Simulation summary

- hafnium disulfide, neutral missing S atom (VS) in a sheet, 36-atom supercell, S-rich conditions: DFT-PBE formation enthalpy 3.33 eV
- Al2PSb (R3m), neutral Al-on-Sb antisite, 28-atom cell, from the pure elements: DFT-PBEsol formation enthalpy 2.08 eV
- CdSnSi$_2$O$_6$ (C2/c), neutral Si-on-Cd antisite (SiCd), 40-atom supercell, elemental reference states: DFT-r2SCAN formation enthalpy 1.05 eV
- Al$_3$PAsSb (Cm), neutral P-on-Sb antisite (PSb), 36-atom supercell, elemental reference states: SCAN (remark: doubtful: it includes the strain energy of another functional's geometry) formation enthalpy -0.97 eV
- ditungsten boride (I4/mcm), neutral missing W atom (VW), biaxially strained by -2% in the (001) plane, supercell of 24 atoms, tungsten-rich: DFT-PBE formation enthalpy 2.33 eV
- ZrN (P63/mmc), neutral B interstitial, 36-atom cell, N-rich: PET-OMat-S (machine-learned potential) formation enthalpy 4.39 eV
- BiIr2NbS8, neutral Ir vacancy (site 2 of 2) in a sheet, 36-atom cell, from the pure elements: PET-OMat-S (machine-learned potential) formation enthalpy 3.49 eV
- CsK2RbI2Br2 (I-4m2), neutral K vacancy (next to 4 Br and 2 I), 32-atom cell, from the pure elements: DFT-PBEsol formation enthalpy 4.48 eV
- SnGe7Si2 (Cm), neutral Ge-on-Sn antisite, 40-atom cell, from the pure elements: DFT-PBEsol formation enthalpy -0.34 eV
- FePCl (Pmn21), neutral Cl vacancy, 24-atom cell, from the pure elements: DFT-PBEsol (remark: doubtful: it includes the strain energy of another functional's geometry) formation enthalpy 2.97 eV
- InGaAl2P4 (P3m1), Va_Ga[0] defect, 32-atom cell, from the pure elements: PET-OMat-S (machine-learned potential) formation enthalpy 4.16 eV
- GeSi2C2Sn (P3m1), neutral Ge-on-Si antisite (next to 4 C), 24-atom cell, from the pure elements: DFT-PBE formation enthalpy 0.60 eV
- silver tin diselenide (R$\bar{3}$m), neutral missing Sn atom (VSn), 28-atom supercell, elemental reference states: WC (remark: doubtful: it includes the strain energy of another functional's geometry) formation enthalpy 2.02 eV
- InGaMgO$_4$ (R3m), neutral In-on-Ga antisite (InGa), 28-atom supercell, elemental reference states: DFT-PBE (remark: doubtful: it includes the strain energy of another functional's geometry) formation enthalpy 1.69 eV
- Cu$_7$Zn (P2/m), neutral missing Cu atom (VCu) (site 3 of 5), 32-atom supercell, Zn-rich conditions: DFT-PBEsol formation enthalpy 1.29 eV
- TaSnS$_4$ (P2/m), neutral Ta-on-Sn antisite (TaSn), 24-atom supercell, elemental reference states: PBE+D3(BJ) formation enthalpy -1.65 eV
- Be$_5$O$_4$S (R3m), neutral missing O atom (VO) (site 3 of 4), 40-atom supercell, elemental reference states: MACE-MPA-0 (machine-learned potential) formation enthalpy 8.08 eV
- CoNi$_3$Si$_8$ (Cmmm), neutral missing Ni atom (VNi) (site 2 of 2), 24-atom supercell, elemental reference states: DFT-PBE (remark: doubtful: it includes the strain energy of another functional's geometry) formation enthalpy 2.37 eV
- ScCu2N2I (P-6m2), neutral N vacancy, 24-atom cell, from the pure elements: LAK (remark: doubtful: it includes the strain energy of another functional's geometry) formation enthalpy -0.93 eV
- cubic RbCdF3 (Pm-3m), neutral Rb vacancy, 40-atom cell, from the pure elements: DFT-PBEsol formation enthalpy 5.32 eV
- cobalt diarsenide (P$\bar{1}$), neutral missing As atom (VAs) (site 2 of 2), 36-atom supercell, Co-rich conditions: SevenNet-l3i5 (machine-learned potential) formation enthalpy 1.66 eV
- Hf$_3$TiN$_4$ (Pm$\bar{3}$m), neutral missing Hf atom (VHf), 32-atom supercell, elemental reference states: PET-OMat-S (machine-learned potential) formation enthalpy 2.61 eV
- germanium nitride (P31c), neutral missing N atom (VN) (site 2 of 4), 28-atom supercell, Ge-rich conditions: DFT-r2SCAN (remark: doubtful: it includes the strain energy of another functional's geometry) formation enthalpy 2.86 eV
- LaPd$_2$Ga$_3$ (P6/mmm), neutral missing Ga atom (VGa), 36-atom supercell, elemental reference states: DFT-r2SCAN formation enthalpy 1.52 eV
- Pd$_3$AuSn$_2$ (P$\bar{3}$m1), neutral missing Au atom (VAu), 36-atom supercell, elemental reference states: PET-OMat-S (machine-learned potential) formation enthalpy 0.45 eV
- In$_5$Ga$_3$Se$_5$S$_3$ (P1), neutral missing Se atom (VSe) (site 4 of 5), 32-atom supercell, elemental reference states: PBE+D4 (remark: doubtful: it includes the strain energy of another functional's geometry) formation enthalpy 2.38 eV
- Cd3Hg3Se2Te4 (P1), neutral Se vacancy (site 1 of 2), 24-atom cell, from the pure elements: DFT-PBEsol formation enthalpy 1.90 eV
- pilsenite (Bi4Te3) (R-3m), neutral Te vacancy (3-fold site), 28-atom cell, Te-rich: PBE+D3(BJ) formation enthalpy 1.85 eV
- LaFe4P12 (Im-3), neutral La-on-Fe antisite, 34-atom cell, from the pure elements: DFT-r2SCAN (remark: doubtful: it includes the strain energy of another functional's geometry) formation enthalpy 4.77 eV
- InGa3Sb3As (Amm2), neutral Sb vacancy (next to 2 Ga and 2 In), 32-atom cell, from the pure elements: DFT (LDA) (remark: doubtful: it includes the strain energy of another functional's geometry) formation enthalpy 1.86 eV
- wurtzite gallium nitride (P6$_3$mc), neutral missing Ga atom (VGa), 36-atom supercell, Ga-rich conditions: DFT-PBE (remark: doubtful) formation enthalpy 6.96 eV
- Ru$_3$Rh$_2$NiAl$_6$ (C2/m), neutral missing Ru atom (VRu) (14-fold site), 24-atom supercell, elemental reference states: PET-OMAD-S (machine-learned potential) formation enthalpy 1.34 eV